Nb3Bi [Pm-3n], Cd substituting for Bi, 1 in 8 by r2SCAN meta-GGA → DOS within ~0.4 eV of E$_{F}$ 0.884 states/eV per atom
BaCuSi [P2$_{1}$3, cubic], Cs at the Ba position, site fraction 1/8 by GGA-PBEsol → DOS within ~0.4 eV of E$_{F}$ 0.541 states/eV per atom